Simulation summary

r2SCAN meta-GGA run on Y11Ta4TcO28 in P1 finished: density = 6.44 g/cm³, energy above competing phases = 39 meV/atom, cohesive energy = 7.25 eV/atom
HSE06 hybrid DFT run on RhNbO4 in P-421m finished: calculated band gap = 2.80 eV
r2SCAN meta-GGA run on Sn3SiO4(PO4)2 in P1 finished: bulk modulus = 56 GPa
r²SCAN+U run on Ni2TiSi2O8 in P21 finished: largest atomic moment = 1.71 μB, magnetisation = 0.00 T, lead of parallel spins over the best other order = -3 meV per magnetic atom
HSE06 hybrid DFT run on Ca6Ni2Zn3As6 in P-62m finished: calculated band gap = 0.00 eV
DFT (PBEsol) run on Mo2Pd in P21/m finished: volume = 15.0 Å³ per atom
r2SCAN meta-GGA run on CeZr2C2N in P4/nmm finished: mean surface energy of the equilibrium shape = 0.87 J/m², share of the equilibrium shape on its main form of face = 51 %, flatness of the equilibrium shape = 2.17, elongation of the equilibrium shape = 1, sphericity of the equilibrium shape = 0.76, formation energy of a 5 nm particle = -1.057 eV per atom
r²SCAN+U run on FeB7As8O32 in I-4 finished: density = 3.61 g/cm³, energy above competing phases = 23 meV/atom